Q: What does r2SCAN+rVV10 give for AlGe2Bi [I-42d]?
A: The average volume per atom is 27.6 A^3/atom.

Task: estimate the r2SCAN result for a (111) slab of SrBi3 [Pm-3m] (remark: on (111), next to Bi and Sr).
Answer: adsorption energy ΔE_ads of H2O dissociated into neighboring fragments, calculated with r2SCAN 0.30 eV

Q: What does r2SCAN give for the (10-10) surface of Hf5Sn3B [P63/mcm]?
A: The surface energy per unit area is 1.42 J/m^2.

Task: estimate the py-sc-fermi, on r2SCAN's energies with HSE06's band edges result for cubic barium zirconium oxide [Pm-3m] (put: K, on: Ba, density: 19, kelvin: 700, level: hse06-edges).
Answer: log10 valence-band hole density (cm⁻³, T = 700 K) 14.0 and Fermi level relative to the VBM at 700 K 1.00 eV